formula	space group	method	result
TiTa3S6	P6_322, No. 182	r2SCAN meta-GGA	electronic density of states N(EF) with SO coupling 0.08 per eV per atom; binding energy per atom relative to free atoms (SOC included) 5.88 eV/atom
Tl4SeS2	Cmcm, No. 63	r2SCAN+rVV10	electronic density of states N(EF) with SO coupling 0.02 per eV per atom